First-principles data

Compound; Space group; Theory; Result
B1 Na3 O7 Si1 Sn1; P2_1/m; r²SCAN shifted to the HSE06 gap; "refractive index n (λ → ∞) 1.61; clamped-ion dielectric permittivity ε(∞) 2.58; refractive index at 589 nm 1.62; birefringence Δn at long wavelengths 0.047; optical birefringence at 589 nm 0.049; Abbe value 56"
Br5 Rb2 Ti1; Pmmm; r²SCAN+U+rVV10 shifted to the HSE06 gap; "refractive index n (λ → ∞) 1.79; clamped-ion dielectric permittivity ε(∞) 3.22; refractive index at 589 nm 1.86; birefringence Δn at long wavelengths 0.041; optical birefringence at 589 nm 0.059; direct absorption edge (α = 1 μm⁻¹) 3.45 eV"
Mg1 P2 Ra1 Sr1; Cmc2_1; r²SCAN+rVV10 shifted to the HSE06 gap; "refractive index n (λ → ∞) 2.70; clamped-ion dielectric permittivity ε(∞) 7.30; refractive index at 589 nm 3.14; birefringence Δn at long wavelengths 0.043; optical birefringence at 589 nm 0.099; direct absorption edge (α = 1 μm⁻¹) 1.90 eV"
In1 Na2 O4 Y1; P2/m; r²SCAN shifted to the HSE06 gap; "refractive index n (λ → ∞) 1.84; clamped-ion dielectric permittivity ε(∞) 3.37; refractive index at 589 nm 1.87; birefringence Δn at long wavelengths 0.085; optical birefringence at 589 nm 0.091; Abbe value 33"
Al1 K1 Se2; C2/c; r²SCAN+rVV10 shifted to the HSE06 gap; "refractive index n (λ → ∞) 2.05; clamped-ion dielectric permittivity ε(∞) 4.20; refractive index at 589 nm 2.12; birefringence Δn at long wavelengths 0.097; optical birefringence at 589 nm 0.108; Abbe value 20"
Ag1 Ce1 Na1 Se3; P2_1/m; r²SCAN+rVV10 shifted to the HSE06 gap; "refractive index n (λ → ∞) 2.85; clamped-ion dielectric permittivity ε(∞) 8.12; refractive index at 589 nm 3.39; birefringence Δn at long wavelengths 0.269; optical birefringence at 589 nm 0.499; direct absorption edge (α = 1 μm⁻¹) 1.12 eV"
NaNiInCl6; P-31c; r²SCAN+U shifted to the HSE06 gap; "refractive index n (λ → ∞) 1.77; clamped-ion dielectric permittivity ε(∞) 3.13; refractive index at 589 nm 1.80; birefringence Δn at long wavelengths 0.031; optical birefringence at 589 nm 0.035; Abbe value 37"
F2 O3 Se1 Ti1; P2_1/c; r²SCAN+rVV10 shifted to the HSE06 gap; "refractive index n (λ → ∞) 1.92; clamped-ion dielectric permittivity ε(∞) 3.70; refractive index at 589 nm 1.98; birefringence Δn at long wavelengths 0.142; optical birefringence at 589 nm 0.157; Abbe value 23"
Cd1 Cu1 F5; P-1; r²SCAN shifted to the HSE06 gap; "refractive index n (λ → ∞) 1.75; clamped-ion dielectric permittivity ε(∞) 3.08; refractive index at 589 nm 1.84; birefringence Δn at long wavelengths 0.092; optical birefringence at 589 nm 0.132; Abbe value 11"
Ag1 Cs2 O7 P2; Cc; r²SCAN shifted to the HSE06 gap; "refractive index n (λ → ∞) 1.75; clamped-ion dielectric permittivity ε(∞) 3.07; refractive index at 589 nm 2.31; birefringence Δn at long wavelengths 0.297; optical birefringence at 589 nm 1.254; direct absorption edge (α = 1 μm⁻¹) 2.14 eV"
C12H13NO3S; P21; r²SCAN+rVV10 shifted to the HSE06 gap; "refractive index n (λ → ∞) 1.71; clamped-ion dielectric permittivity ε(∞) 2.92; refractive index at 589 nm 1.74; birefringence Δn at long wavelengths 0.073; optical birefringence at 589 nm 0.083; Abbe value 29"
Ag1 As2 O6; C2/c; r²SCAN shifted to the HSE06 gap; "refractive index n (λ → ∞) 2.05; clamped-ion dielectric permittivity ε(∞) 4.20; refractive index at 589 nm 2.67; birefringence Δn at long wavelengths 0.109; optical birefringence at 589 nm 0.290; direct absorption edge (α = 1 μm⁻¹) 1.97 eV"
Ag1 Br1 Cl1 Na1; P-6m2; r²SCAN+rVV10 shifted to the HSE06 gap; "refractive index n (λ → ∞) 1.77; clamped-ion dielectric permittivity ε(∞) 3.13; refractive index at 589 nm 1.82; birefringence Δn at long wavelengths 0.024; optical birefringence at 589 nm 0.035; Abbe value 21"
arsenopyrite-type RuSbS; -; r²SCAN shifted to the HSE06 gap; "refractive index n (λ → ∞) 4.03; clamped-ion dielectric permittivity ε(∞) 16.2; refractive index at 589 nm 4.78; birefringence Δn at long wavelengths 0.111; optical birefringence at 589 nm 0.435; direct absorption edge (α = 1 μm⁻¹) 1.76 eV"
Rb3GdF6; C2; r²SCAN shifted to the HSE06 gap; "refractive index n (λ → ∞) 1.42; clamped-ion dielectric permittivity ε(∞) 2.01; refractive index at 589 nm 1.42; birefringence Δn at long wavelengths 0.003; optical birefringence at 589 nm 0.003; Abbe value 98"
Cs1 O2 Tm1; R-3m; r²SCAN shifted to the HSE06 gap; "refractive index n (λ → ∞) 1.91; clamped-ion dielectric permittivity ε(∞) 3.64; refractive index at 589 nm 1.94; birefringence Δn at long wavelengths 0.046; optical birefringence at 589 nm 0.045; Abbe value 40"
Cl6 Ho1 In1 Sn1; P312; r²SCAN+rVV10 shifted to the HSE06 gap; "refractive index n (λ → ∞) 1.95; clamped-ion dielectric permittivity ε(∞) 3.79; refractive index at 589 nm 2.02; birefringence Δn at long wavelengths 0.051; optical birefringence at 589 nm 0.056; Abbe value 17"
Na4Cr3VO8; R-3m; r²SCAN+U shifted to the HSE06 gap; "refractive index n (λ → ∞) 1.96; clamped-ion dielectric permittivity ε(∞) 3.84; refractive index at 589 nm 2.00; birefringence Δn at long wavelengths 0.164; optical birefringence at 589 nm 0.186; Abbe value 28"
Bi1 Ca3 Sb1; Pmmn; r²SCAN+rVV10 shifted to the HSE06 gap; "refractive index n (λ → ∞) 3.10; clamped-ion dielectric permittivity ε(∞) 9.59; refractive index at 589 nm 4.19; birefringence Δn at long wavelengths 0.120; optical birefringence at 589 nm 0.224; direct absorption edge (α = 1 μm⁻¹) 1.77 eV"
C24H8O6; P2_1/c; r²SCAN+rVV10 shifted to the HSE06 gap; "refractive index n (λ → ∞) 2.35; clamped-ion dielectric permittivity ε(∞) 5.52; refractive index at 589 nm 1.93; birefringence Δn at long wavelengths 1.115; optical birefringence at 589 nm 0.735; direct absorption edge (α = 1 μm⁻¹) 1.61 eV"
NpBr4Cl2; P-1; r²SCAN+rVV10 shifted to the HSE06 gap; "refractive index n (λ → ∞) 2.35; clamped-ion dielectric permittivity ε(∞) 5.52; refractive index at 589 nm 3.13; birefringence Δn at long wavelengths 0.243; optical birefringence at 589 nm 0.554; direct absorption edge (α = 1 μm⁻¹) 1.81 eV"
LiTlMnI4; I-4; r²SCAN+U+rVV10 shifted to the HSE06 gap; "refractive index n (λ → ∞) 2.05; clamped-ion dielectric permittivity ε(∞) 4.22; refractive index at 589 nm 2.14; birefringence Δn at long wavelengths 0.102; optical birefringence at 589 nm 0.115; Abbe value 17"
Rb2PbPuS4; P2/m; r²SCAN+rVV10 shifted to the HSE06 gap; "refractive index n (λ → ∞) 2.49; clamped-ion dielectric permittivity ε(∞) 6.18; refractive index at 589 nm 2.45; birefringence Δn at long wavelengths 0.381; optical birefringence at 589 nm 0.305; direct absorption edge (α = 1 μm⁻¹) 1.39 eV"
CuCd2Cl6; C2/m; r²SCAN+rVV10 shifted to the HSE06 gap; "refractive index n (λ → ∞) 1.88; clamped-ion dielectric permittivity ε(∞) 3.53; refractive index at 589 nm 1.97; birefringence Δn at long wavelengths 0.058; optical birefringence at 589 nm 0.079; direct absorption edge (α = 1 μm⁻¹) 2.39 eV"